Simulation summary

Zn3GaAl [P6_3mc, #186] was studied in r2SCAN meta-GGA (remark: doubtful: the k-mesh, or the interpolation on it, may be too coarse), where its mean density of states in a window of roughly ±0.2 eV centred on E_F equals 0.205 states/eV per atom.

Mg5S3SeTe [Imm2, #44] was studied in r2SCAN meta-GGA, where its maximum first-shell Te–neighbour separation r_max equals 2.736 Å.

Ba2ScAuO4 [P4/mmm] (on the lattice of Ba2ScAgO4) was studied in r2SCAN+D3(BJ)-ATM, where its wavenumber of the lowest-lying optical phonon at the Brillouin zone centre (negative if imaginary) equals 72.09 cm⁻¹, its average high-frequency dielectric constant equals 4.514, its mean long-wavelength refractive index equals 2.125 and its refractive index difference n_e − n_o equals 0.128.

NbAu [Pmma] was studied in DFT-LDA, where its mean density of states in a window of roughly ±0.2 eV centred on E_F equals 0.709 states/eV per atom and its mean carrier speed at the Fermi energy equals 4.590 10⁵ m/s.

GaSeI [C2/m, #12] was studied in GW (G0W0@r2SCAN), where its calculated E_g equals 2.66 eV.

Within HSE12s, Zr2AuZn [P4/mmm, #123] (remark: without LO-TO splitting) is found to have a highest-frequency Γ mode without LO–TO splitting of 178 cm⁻¹.

Within DFT (PBEsol), MoTaN [P4/nmm, #129] is found to have a mean density of states in a window of roughly ±0.2 eV centred on E_F of 0.573 states/eV per atom, an orientationally averaged unscreened plasma frequency of 4.229 eV, an ab-plane unscreened plasma frequency of 4.796 eV, a c-axis Drude plasma frequency of 2.766 eV, a (ρλ)_avg over directions of 11.41 10⁻¹⁶ Ω m² and a bulk resistivity × MFP, basal plane of 9.124 10⁻¹⁶ Ω m².

GeSi3 [P-6m2] (-3% biaxial strain in the (0001) plane, other dimensions held) was studied in r2SCAN-L, where its ΔE vs. the undeformed cell equals 29.00 meV atom⁻¹ and its mean biaxial stress (tension positive) equals -7.925 GPa.

SrHfV2O8 [C2/m] was studied in PET-OMat-S (machine-learned potential), where its V/N equals 16.1 Å³ per atom.

Ga2GeSe [I-42d, #122] was studied in r2SCAN meta-GGA (remark: without LO-TO splitting), where its highest-frequency Γ mode without LO–TO splitting equals 296 cm⁻¹.

TlLiCu2Br4 [I222, #23] was studied in DFT-LDA, where its hole conductivity effective mass (directional harmonic mean) equals 1.383 mₑ.

Within HSE06 hybrid DFT, zinc-blende manganese mononitride [F-43m, #216] is found to have a calculated minimum direct energy gap of 0.448 eV.

Within vdW-DF-cx, BaSrPdAg [Amm2] is found to have a mean density of states in a window of roughly ±0.2 eV centred on E_F of 0.498 states/eV per atom and a mean carrier speed at the Fermi energy of 5.123 10⁵ m/s.

AgCuHgGeTe4 [I-4, #82] was studied in HSEsol (remark: doubtful: the gap is so narrow that the bands may be inverted), where its electron effective mass equals 0.03 mₑ.

Within HISS, Y2ZnPd3 [R-3m, #166] is found to have a wavenumber of the lowest-lying optical phonon at the Brillouin zone centre (negative if imaginary) of 56.86 cm⁻¹.

chalcopyrite zinc silicon arsenide [I-42d, #122] (under 0.5 GPa pressure) was studied in DFT (PBEsol) (remark: doubtful), where its static dielectric constant equals 14.4.